Task: estimate the r²SCAN result for the (02-21) facet of MnTa2V3 (space group R-3m) (no spin).
Answer: surface energy 3.3 J/m2

Q: What does r²SCAN give for the (1 1 0) facet of Nd2O4Pd (space group Cmce)?
A: The surface energy is 1.4 J/m2.

Q: What does r2SCAN+U give for the (110) surface of Na2Mn(SO4)2 (space group C2/c)?
A: The surface energy is 0.5 J/m2.

Task: estimate the r²SCAN result for the (3 3 1) facet of half-Heusler MgNiSb (no spin).
Answer: surface energy 1.1 J/m2

Task: estimate the r²SCAN result for the (2 2 1) facet of Cu2HgTm2 (space group P4/mbm).
Answer: surface energy 1.3 J/m2

Task: estimate the r²SCAN result for the (1 0 3) facet of magnesium chromate(VI) (MgCrO4) (space group I41/a) (no spin) (remark: perhaps lowered by a distortion).
Answer: surface energy 0.3 J/m2

Q: What does r²SCAN give for the (10-11) facet of Ba3IrMn2O9 (space group R-3m)?
A: The surface energy is 0.8 J/m2.

Q: What does r2SCAN+rVV10 give for the (0 1 0) facet of BiCdRbTe3 (space group Cmcm)?
A: The surface energy is 0.3 J/m2.

Task: estimate the r²SCAN result for the (102) surface of Li2SnTeO6 (space group Pnn2) (remark: may be polar).
Answer: surface energy 1.4 J/m2

Task: estimate the r2SCAN+rVV10 result for the (1 0 1) facet of orthorhombic iron tetraboride.
Answer: surface energy 2.1 J/m2

Task: estimate the r2SCAN+rVV10 result for the (0 1 0) facet of Ga2GeN4Zn (space group Pmn21).
Answer: surface energy 2.0 J/m2

Task: estimate the r2SCAN+rVV10 result for the (1 2 3) facet of K2Te4Zn3 (space group Ibam).
Answer: surface energy 0.3 J/m2